Calculated properties

HSE predicts that the (100) surface of Ba2TbNbO6 in I4/m (11.9 Å film) (remark: doubtful: it includes the strain energy of another functional's geometry) has a surface energy γ of 1.00 J m-2. GGA-PBEsol gives a thin film exposing the (001) face of Y2PtSi (yttrium platinum silicide) (film thickness ~7 Å, plane indexed on the ordered lattice) a work function φ of 2.61 eV. HSE gives a 2D form of InSnCrF6 (indium tin chromium fluoride) in P3 (1-layer) (remark: doubtful) an ionisation energy of 8.65 eV. rVV10 predicts that a 2D form of SnZnS2 (tin zinc sulfide) in P63mc (1-layer) has an electron effective mass m* of 0.81 m_0. r²SCAN predicts that KAg3ZrSeS3 in R3m has an electron effective mass m* of 0.32 m_0. WC predicts that a neutral In-on-Al antisite (next to 3 P and 1 Sb) in In3Al2P4Sb in Cm (30-atom cell, from the pure elements) (remark: doubtful: it includes the strain energy of another functional's geometry) has a ΔEf of 0.33 eV. r²SCAN+rVV10 gives a neutral Co vacancy (next to 7 Co, 1 Cu and 4 Ni) in Co6Ni3Cu intermetallic in Amm2 (simulation box of 30 atoms) a N(E) within ~0.4 eV of EF of 0.767 states/eV per atom, a spin polarisation near the Fermi level of -63.98 %, a total spin magnetic moment of the cell of 38.34 Bohr magnetons and a largest atomic spin magnetic moment of 2.027 Bohr magnetons. GGA-PBEsol predicts that a substitutional Bi impurity at the As site in CuGa3As2Te2 in P-4m2 (substitution level 1/8) has a substitution energy E_sub of 0.87 eV. TASK gives a (110) slab of NaCaP (sodium calcium phosphide) in F-43m (film 14.2 angstroms in thickness) an ionisation energy of 3.70 eV. r²SCAN+SOC predicts that a 2D form of TaMoS2Se2 (remark: doubtful) has a work function φ of 5.99 eV. MS-B86bl predicts that a neutral Hf vacancy in HfZrCS in P-3m1 (simulation box of 32 atoms) has a N(E) within ~0.4 eV of EF of 0.251 states/eV per atom. HISS+SOC gives Bi2O2Se in I4/mmm a theoretical widest DOS gap near the Fermi level EF of 1.207 eV and a theoretical ε(lowest unoccupied) − ε(highest occupied) of 1.207 eV. r²SCAN predicts that the (100) surface of MgCdZnTe3 in Imm2 (8.9 Å film) has an electron affinity (EA) of 3.44 eV. PET-OMat-S (machine-learned potential) gives a neutral Sn vacancy in MnFe2Sn intermetallic in R-3m (32-atom supercell, referenced to the pure elements) a ΔEf of 0.92 eV. r²SCAN+SOC gives ScIn2Hf4N7 (scandium indium hafnium nitride) in C2/m a N(E) within ~0.4 eV of EF of 0.161 states/eV per atom. LDA gives Ca3IrO6 (calcium iridium oxide) in R-3 (remark: doubtful: it includes the strain energy of another functional's geometry) an E_f of -2.49 eV atom⁻¹.